First-principles data

Ga$_{2}$In$_{3}$NiY$_{3}$ in P$\bar{6}$2m
functional: r²SCAN
plasma energy: 2.42 eV
r.m.s. Fermi speed: 4.18 ×10⁵ m/s
bulk resistivity × electron mean free path: 36.5 ×10⁻¹⁶ Ω m²
minimum plasma energy ħω_p: 2.40 eV
max. plasma freq.: 2.44 eV
ρ × λ (best axis): 33.9 ×10⁻¹⁶ Ω m²

Ti$_{6}$CO$_{3}$N$_{2}$ in C2/m
functional: r²SCAN
mean Ti Bader volume: 8.2 Å^3
mean C Bader volume: 11.9 Å^3
mean O Bader volume: 11.4 Å^3
mean N Bader volume: 11.0 Å^3

Sn$_{6}$Nb$_{6}$Y in P6/mmm, Mössbauer hyperfine parameters of 119Sn
functional: r²SCAN
average isomer shift relative to CaSnO$_{3}$ or SnO$_{2}$: 1.80 mm/s

In$_{2}$PtBa$_{8}$ in C2/m
functional: r²SCAN
enthalpy of formation: -0.40 eV atom⁻¹

Sn$_{2}$Ag$_{2}$Ca in C2/m
functional: r²SCAN
calcium electric field gradient (V$_{zz}$): 0.89 ×10²¹ V/m²
EFG asymmetry (Ca): 0.01
size of the Ca NMR quadrupolar coupling C$_{Q}$: 0.883 MHz
position of the highest-frequency peak in the calcium NQR spectrum: 0.189 MHz
silver electric field gradient (V$_{zz}$): -1.20 ×10²¹ V/m²
EFG asymmetry (Ag): 0.02

Li3Ce2NpS6 in C2/m
functional: r²SCAN
mean atoms-in-molecules (AIM) charge on Li: 0.91 e
mean atoms-in-molecules (AIM) charge on Ce: 1.85 e
mean atoms-in-molecules (AIM) charge on Np: 1.88 e
mean atoms-in-molecules (AIM) charge on S: -1.39 e

Sc6MoSb2 in P-62m
functional: r²SCAN
reflectivity at 450 nm: 43 %
reflectivity at 550 nm: 43 %
reflectivity at 633 nm: 54 %
reflectivity at 650 nm: 56 %

VNiBr$_{6}$ in P$\bar{3}$1m
functional: r²SCAN+U+rVV10
formation energy relative to the convex hull: 72 meV atom⁻¹
ρ: 4.50 g/cc

IrNi$_{4}$Sc in F$\bar{4}$3m
functional: r²SCAN
wavelength at the reflectance minimum: 550 nm
R$_{min}$ at the reflectivity dip: 57 %

ZrCs$_{2}$F$_{6}$ in P$\bar{3}$m1
functional: r²SCAN
cesium electric field gradient (V$_{zz}$): -1.11 ×10²¹ V/m²
EFG asymmetry (Cs): 0.00
size of the Cs NMR quadrupolar coupling C$_{Q}$: 0.092 MHz
position of the highest-frequency peak in the cesium NQR spectrum: 0.020 MHz
zirconium electric field gradient (V$_{zz}$): 4.25 ×10²¹ V/m²
EFG asymmetry (Zr): 0.00

Tl3PuF7 in Cm
functional: HSE
calculated direct band gap: 3.16 eV

ScPd$_{2}$O$_{4}$ in I4$_{1}$/a
functional: HSE
calculated electronic band gap: 0.00 eV